Compound	Case	Theory	Remark	Result
short-circuited V/KNbO<sub>3</sub>/V heterostructure (tetragonal P4mm film, all layers (001)-oriented)	17 cation layers, NbO<sub>2</sub>-terminated, bcc V strained to match the film, abrupt interfaces, single domain	r2SCAN+rVV10	not checked against measurements; the electrode is strained by up to 5.8%; sensitive to spin; carriers spilled into the film in r2SCAN+rVV10, so barriers and fields reflect a pinned band edge, not the interface	electric displacement field (D) at the film midplane 27.6 μC/cm2
gas-phase dissociative ionization e⁻ + WCl5(SMe2) → WCl4(SMe2) + Cl⁺ + 2 e⁻	-	ωB97M-V//ωB97X-D3(BJ)	not checked against measurements	thermochemical threshold at 0 K 15.47 eV
gas-phase dissociative ionization e⁻ + TeH(tBu) → Te(tBu)⁺ + H + 2 e⁻	-	r2SCAN-D4//ωB97X-D3(BJ)	not checked against measurements	thermochemical threshold at 0 K 10.56 eV
bare α-Al2O3(0001)	Cl atom (in Cl3Sn; bonded to Sn, and to Al of the surface; one of 3 alike) of reacted SnCl4 (split into Cl3Sn (on Al and O) and Cl (on Al)), coverage 0.73 per nm²	r2SCAN+rVV10	other products may be lower	internuclear distance of the chlorine-tin bond 2.45 Å; d(Cl–Al_surf) 2.37 Å; height z (z = 0 at the top heavy atom of the adsorbate-free surface) 2.6 Å